compound; symmetry; theory; Hill shear modulus [GPa]; E_Hill [GPa]; VRH Poisson's ratio; polycrystalline longitudinal sound velocity [km/s]; aggregate shear-wave velocity VS [km/s]
monoclinic Zn₂Mg₃O₅; C2/m; PBEsol; 98.34; 246.9; 0.255; 7.768; 4.452